Simulation summary

## tetragonal NbP in I4_1md, unsupported (112) film with a thickness of 1.09 nm, made, asymmetric slab of 10 atomic layers, ordered N adlayer (3.4 atoms/nm²) on the Nb-terminated top surface
DFT (r2SCAN) results
remark: magnetic here, unlike the bulk, perhaps spuriously
adsorption height of N relative to the highest film atom: 0.99 angstrom
closest contact distance from adsorbed nitrogen to any phosphorus atom: 1.72 angstrom
closest contact distance from adsorbed nitrogen to any niobium atom: 2.06 angstrom